r²SCAN+U run on CaFeO3 (space group P21/m) finished: formation energy = -2.15 eV/atom
r²SCAN+rVV10 run on PbC6ClF (space group P1) finished: formation energy = -0.62 eV/atom
r²SCAN run on Fe3GeAs2 (space group P-62m) finished: formation energy = -0.02 eV/atom
r²SCAN run on ThMoTe2O9 (space group C2/c) finished: formation energy = -2.13 eV/atom
r²SCAN run on LiTiVF6 (space group C2/c) finished: formation energy = -3.34 eV/atom
r²SCAN run on Cs2MgPuO6 (space group I4/mmm) finished: formation energy = -2.13 eV/atom
rev-vdW-DF2 run on YOBr (space group R-3m) finished: formation energy = -3.07 eV/atom
r²SCANh run on CaCdO2 (space group I41/amd) finished: formation energy = -2.25 eV/atom
r²SCAN+rVV10 run on Eu2Pt2O7 (space group Fd-3m) finished: formation energy = -1.97 eV/atom
PBE run on ScNbCo2Sb2 (space group Cm) finished: formation energy = -0.62 eV/atom
r²SCAN run on NaMn2O3 (space group C2/m) finished: formation energy = -1.96 eV/atom
r²SCAN+U run on Fe2O3 (space group P42/m) finished: formation energy = -1.57 eV/atom [measured: Fe2O3 (trigonal, R-3c): formation enthalpy -822.2 kJ/mol (293 K)]